Calculated properties

- SiC [P6<sub>3</sub>mc, hexagonal], substitutional Mo on the Si site at a pure-edge threading dislocation (b = a), 4H polytype, b = 1/3⟨11-20⟩, line direction [0001], slip plane (1-100), lowest-energy core found, defect spacing 10.1 Å along the line: r2SCAN (remark: this method missed its lab check in Si; may not be converged with the cell's size; a better reconstructed core would probably bind less) binding energy to the dislocation (positive if they attract, charge 0) 3.73 eV
- Si [Fd-3m, cubic], Pt_i at the Lomer dislocation, Burgers vector 1/2⟨110⟩, line along ⟨110⟩, glide plane (001), core structure: 5/7 ring, one defect per 15.4 Å of line: r2SCAN (remark: this method missed its lab check; the crystal between the cell's cores is strongly sheared) binding energy to the dislocation (positive if they attract, Fermi level 0.21 eV above the valence band) 1.49 eV, binding energy to the dislocation (positive if they attract, Fermi level 0.54 eV above the valence band) 1.49 eV